First-principles data

compound & system & functional & remark & result \\
\hline
theta-aluminium oxide & Al-site vacancy (VAl), charge +1, spin 1, on the Al site with 4 O at a mean 1.77 Å, about C1 symmetry, nucleus: O with 1 O at 1.32 Å and 1 Al at 2.07 Å, 6.5 Å from the atom with the most spin & HSE06 & the state is in doubt & p-orbital spin population in the atom's PAW sphere 0.491 electrons \\
unpassivated clean InN(10$\bar{1}$0) surface & reaction NH3(g) → NH2* + H* (dissociative adsorption; NH2 goes to the In atom and H to the N atom) at two bonded surface atoms (bare In and bare N), 1.61 nm² surface cell & rev-vdW-DF2//r2SCAN+rVV10 & r2SCAN+rVV10 missed its lab check on barriers & activation energy with respect to the adsorbed reactant 0.76 eV; E$_{TS}$ relative to separated reactants -0.57 eV; reverse barrier 1.51 eV \\
gaseous SiF3(OPh) & name: trifluoro(phenoxy)silane & ωB97M-V//ωB97X-D3(BJ) & not checked against measurements; the ion is at best metastable & electron affinity E(optimized neutral) − E(optimized anion) -0.36 eV; anion vertical detachment energy 2.24 eV \\
In-Ga-Zn oxide (amorphous, 4:2:3 metal atomic ratio) & O atom (neighbours In at 2.11 Å (which has 5 O), In at 2.14 Å (6 O), In at 2.18 Å (5 O); 2.56 Å from the defect) at an O vacancy (charge +2; the missing O was bonded to 1 In, 2 Ga and 1 Zn; nearest metals In at 2.2 Å, Ga at 2.2 Å, Ga at 2.4 Å, Zn at 3.1 Å and Ga at 3.2 Å) & r2SCAN with a full core hole & such values missed their lab check; a learned potential made the glass; the structure isn't a minimum in HSE06 & oxygen K-edge absorption threshold shift ΔE relative to the same atom in the absence of the defect -0.15 eV; defect-induced shift of the same atom's O K-edge absorption centroid -0.10 eV \\
gaseous Ni(CO)(PMe3) & name: carbonyl(trimethylphosphine)nickel & ωB97X-D3(BJ) & - & net Hirshfeld charge on the Ni atom -0.20 e; total Hirshfeld charge of the carbon monoxide ligand -0.09 e; Hirshfeld charge on the trimethylphosphine ligand 0.29 e \\
S-for-Ni substitution at the (111) twin boundary of MnP-structure NiSi & GB solute coverage = 2.63 atoms nm⁻² & r2SCAN + Landauer transport & this method missed its lab check on pure metals' clean boundaries; may not be converged & additional specific resistance due to the solute 0.25 fΩ m²; areal resistance 1.81 fΩ m²; average electron reflection coefficient 52.5 %; Landauer G/A 0.2907 ×10¹⁵ S/m² \\
hydroxylated wurtzite ZnO(0001) (5.6 bridging OH/nm²) & surface Zn atom (bonded to 3 O, and to O of the adsorbate; 1.2 Å below the adsorbate-free surface's top heavy atom) beside reacted EtOH (split into C2H5O (on Zn) and H (on O)), areal coverage of 0.92 per square nanometer & r2SCAN ΔSCF on r2SCAN+rVV10 geometries & the slab has an unscreened polarization field; the slab's own field lowers the top's lines by roughly 0.2 eV against the substrate's; other products may be lower & Zn 2p3/2 binding energy shift relative to the substrate peak 0.10 eV; Zn 2p3/2 initial-state shift vs. the substrate line -0.08 eV \\
gas-phase ion-pair formation e⁻ + HfCl3(OMe) → HfCl3⁻ + OCH3⁺ (rearranged) + e⁻ & - & PBE0-D3(BJ)//ωB97X-D3(BJ) & not checked against measurements & thermodynamic energy threshold E$_{thr}$ at 0 K 11.35 eV \\
abstraction AlCl₃(g) + H(g) → AlCl₂(g) + HCl(g) & - & ωB97X-D3(BJ) & - & ΔS of reaction at 1 bar and 298 K 48.7 J/(mol K); ΣZPE(products) − ΣZPE(reactants) 12.2 kJ mol⁻¹ \\
cubic yttrium(III) oxide & Cl at the O position (ClO) & r²SCAN & - & number of unpaired electrons (q = +1) 0.0; number of unpaired electrons (q = 0) 1 \\
the reaction Co(CH2CCH2)(CO)2* → Co(CO)2* + CH2CCH2* on Co(0001) & - & harmonic transition-state theory on optB88-vdW//rev-vdW-DF2 & the same calculation in rev-vdW-DF2 missed its lab check on barriers & log10 of the forward rate constant in s⁻¹ at 200 °C 9.2; log10 of the forward rate constant in s⁻¹ at 300 °C 9.9; log10 of the forward rate constant in s⁻¹ at 400 °C 10.4 \\
N on O's site in amorphous In-Ga-Zn oxide (In:Ga:Zn = 3:1:2) & at an O site originally bonded to Ga at 1.95 Å, In at 2.08 Å, In at 2.19 Å, In at 2.27 Å & DD-PBE0 & a learned potential made the glass; not checked against measurements, and a related check on crystals missed; one site in one model & ΔE$_{rxn}$ of O vacancy filling (½N$_2$ reference, charge 0 → -1, E$_F$ = E$_C$, negative when favored) 0.53 eV; ΔE$_{rxn}$ of O vacancy filling (½N$_2$ reference, charge +2 → -1, E$_F$ = E$_C$, negative when favored) -1.47 eV \\